hexagonal lanthanum(III) oxide, yttrium substitutional on lanthanum (Y_La), charge -1, spin 1/2, about Cs symmetry, nucleus: La with 7 O at 2.32 to 2.75 Å, 3.87 Å from the atom with the most spin by DD-PBE0 on HSE06 geometries (remark: hardly checked against measurements for such a metal; the defect's images may have set the spin's place; the orbital term is left out, and may be large; the isotropic part lacks core polarization) => isotropic hyperfine constant a_iso of ¹³⁹La 14.7 MHz, axial component T of the ¹³⁹La A-tensor (A∥ = a_iso + 2T) 0.35 MHz
baddeleyite (zirconium oxide), lanthanum substitutional on zirconium paired with a carbon substitutional on oxygen (La_Zr–C_O), charge 0, spin 1/2, on the O site with 4 Zr at a mean 2.21 Å, about C1 symmetry, nucleus: La with 6 O at 2.25 to 2.46 Å and 1 C at 2.57 Å, part of the defect, 2.57 Å from the atom with the most spin by PBEsol on HSE06 geometries (remark: the isotropic part lacks core polarization) => isotropic hyperfine constant a_iso of ¹³⁹La 0.27 MHz, axial component T of the ¹³⁹La A-tensor (A∥ = a_iso + 2T) 17.6 MHz
alpha-Al2O3 (space group R-3c), Hf on Al's site next to La on Al's site, charge 0, spin 1/2, about C3 symmetry, nucleus: La with 9 O at 2.16 to 2.98 Å, part of the defect, 3.0 Å from the atom with the most spin by DFT-HSE06 (remark: hardly checked against measurements for such a metal; the isotropic part lacks core polarization) => isotropic hyperfine constant a_iso of ¹³⁹La 21.1 MHz, axial component T of the ¹³⁹La A-tensor (A∥ = a_iso + 2T) 5.32 MHz
hafnium zirconate (HfZrO4) (space group #7), lanthanum substitutional on zirconium paired with a gallium substitutional on hafnium (La_Zr–Ga_Hf), polar orthorhombic phase, Hf and Zr in alternate (001) planes, charge -1, spin 1/2, about C1 symmetry, nucleus: La with 8 O at 2.32 to 2.78 Å, part of the defect, 4.43 Å from the atom with the most spin by DD-PBE0 on HSE06 geometries (remark: this charge is never the stable one; the isotropic part lacks core polarization) => isotropic hyperfine constant a_iso of ¹³⁹La 58.0 MHz, axial component T of the ¹³⁹La A-tensor (A∥ = a_iso + 2T) 23.3 MHz
zircon-type hafnium(IV) silicate, lanthanum substitutional on hafnium paired with a fluorine substitutional on oxygen (La_Hf–F_O), charge -1, spin 1/2, about Cs symmetry, nucleus: La with 7 O at 2.31 to 2.46 Å and 1 F at 2.42 Å, part of the defect, 4.18 Å from the atom with the most spin by DFT-HSE06 (remark: this charge is never the stable one; the isotropic part lacks core polarization) => isotropic hyperfine constant a_iso of ¹³⁹La 0.20 MHz, axial component T of the ¹³⁹La A-tensor (A∥ = a_iso + 2T) 0.05 MHz
monoclinic hafnium dioxide, copper interstitial defect paired with a lanthanum substitutional on hafnium (Cu_i–La_Hf), charge -1, spin 1/2, about C1 symmetry, nucleus: La with 7 O at 2.24 to 2.46 Å, part of the defect, 3.05 Å from the atom with the most spin by PBEsol on HSE06 geometries (remark: hardly checked against measurements for such a metal; this charge is never the stable one; the isotropic part lacks core polarization) => isotropic hyperfine constant a_iso of ¹³⁹La -3.52 MHz, axial component T of the ¹³⁹La A-tensor (A∥ = a_iso + 2T) 0.31 MHz